First-principles data

[HSE06+D3(BJ)] 1T-TiS2 (P-3m1), +3.38% shear strain between [11-20] and [1-100]: strain energy E_s = 4.573 meV atom⁻¹, shear stress = 2.408 GPa
[DFT (PBEsol)] MoO8SiY2 (I-4), (001) plane strained biaxially by +2.4%, remaining dimensions unchanged: strain energy E_s = 15.78 meV atom⁻¹, mean in-plane normal stress in the tension-positive convention = 8.640 GPa